{"formula": "α-cristobalite SiO₂(101) surface with 4.9 single silanol groups per nm²", "case": "Sb atom (in C6H18ClGaSbSi2; bonded to Ga and 2 Si) of the adsorbed product of the step O-GaCl2* + Sb(SiMe3)3 → O-GaCl(Sb(SiMe3)2)* + SiMe3Cl (earlier: GaCl3 monomer binds at O-H and loses Cl as HCl), adsorbate coverage of 0.61 per nm²", "xc": "HSE06 ΔSCF on r2SCAN+rVV10 geometries", "remark": "its lab check passed, but had no case like this; its calibration, in a metal, may not carry over; the product may have lower forms; less sure, as electrons probably drifted into a level that the hole pulls down", "core-level Sb 3d5/2 binding energy (from the vacuum level of the adsorbate-free surface, calibrated to one measured line) [eV]": 533.38}
{"formula": "H–Si(100)(2×1) with one Si–H bond per dimer atom", "case": "Sb atom (in C4H12N2Sb; bonded to 2 N, and to Si of the surface) of the adsorbed product of the step Si-H* + Sb(NMe2)3 → Si-Sb(NMe2)2* + HNMe2, adsorbate coverage of 0.85 per nm²", "xc": "PBEsol ΔSCF on r2SCAN+rVV10 geometries", "remark": "its lab check passed, but had no case like this; its calibration, in a metal, may not carry over; the product may have lower forms; less sure, as electrons probably drifted into a level that the hole pulls down", "core-level Sb 3d5/2 binding energy (from the vacuum level of the adsorbate-free surface, calibrated to one measured line) [eV]": 533.30}